DFT (r2SCAN) gives LuTiBi (space group I4/mmm) a density of 9.87 g/cm³, an energy above competing phases of 104 meV/atom, a cohesive energy of 4.27 eV/atom and a states at Fermi level of 0.43 per eV per atom.

In the lab, Al (Fm-3m) shows a bulk modulus of 70 GPa. DFT (r2SCAN) predicts that alpha-Al has a bulk modulus of 94 GPa.

r2SCAN+U predicts that Ba2MnO4F2·H2O (space group P-421m, no. 113) (remark: the magnetic order is undecided) has a net magnetic moment of 0.00 μB per atom.

r2SCAN+U gives LiMgNiF6 (space group Cmm2, no. 35) (remark: the magnetic order is undecided) a largest atomic moment of 1.73 μB, a magnetisation of 0.00 T and a lead of parallel spins over the best other order of -0.9 meV per magnetic atom.